Calculated properties

chalcopyrite ZnSiAs2 (I-42d) by harmonic phonons in HSE06 (as a correction to r2SCAN's) -> HSE06 mean phonon frequency ⟨ω⟩ 217 cm-1, HSE06 zero-point energy 40.4 meV/atom, HSE06 frequency of the lowest cell-doubling zone-boundary mode (imaginary modes shown as negative) 65 cm-1, highest HSE06 phonon frequency 426 cm-1, HSE06 rms displacement of Zn along one axis at 0 K 0.04698 angstrom
hexagonal Ti<sub>3</sub>C<sub>2</sub>P (P6<sub>3</sub>/mmc, #194), (20-21) face by r2SCAN meta-GGA -> γ<sub>surf</sub> 2.05 J/m²